According to LAK on r2SCAN geometries, an O atom (bonded to 1 Ga and 2 Zn; 3.48 Å from the defect) at interstitial H (charge -1; as a hydroxyl; nearest metals Zn at 2.4 Å, In at 2.5 Å, In at 2.5 Å, In at 2.6 Å and Ga at 2.9 Å) in low-density non-crystalline InGaZnO4 (mass density 5.53 g/cm³) (remark: such values missed their lab check; a learned potential made the glass; it may ionize in a larger cell; metals trap two of the electrons, and in HSE06 such forms are almost never as stable as charge +1; the sign means little, as η is near 1) has an oxygen-17 quadrupolar coupling C_Q of 4.55 MHz.